formula; space group; theory; remark; result
CsNbWO6; No. 46; r²SCAN; -; "mass per unit volume 5.94 g cm⁻³; decomposition energy ΔEd (compound minus competing phases) -33 meV atom⁻¹; cohesion energy 6.20 eV atom⁻¹"
RbSn3As3; Pnma; HSE06; -; calculated minimum direct energy gap 1.17 eV
CaSc4P4; No. 139; r²SCAN; -; ΔHf -1.49 eV atom⁻¹
Pt5Ga3; No. 65; r2SCAN, for the best-conducting or the mean polarisation; above a zero of ε1 at 1.45 eV that is too damped to count; energy of the lowest-lying plasmon mode for the most conducting or the mean polarization 16.21 eV